CdPb (P-6m2); DFT-PBEsol; lattice parameter a 3.380 angstrom; c-axis lattice parameter 5.276 angstrom; density 10.17 g/cm^3; average nearest-neighbour interatomic distance 3.281 angstrom
WSSe (Pm), -2.4% equibiaxial strain in (001); PBE+D3(BJ); lattice parameter a 5.431 angstrom; cell parameter along the b axis 3.138 angstrom; c-axis lattice parameter 12.62 angstrom; density 9.102 g/cm^3; average nearest-neighbour interatomic distance 2.436 angstrom; shortest center-to-vertex distance in the S coordination polyhedron 2.389 angstrom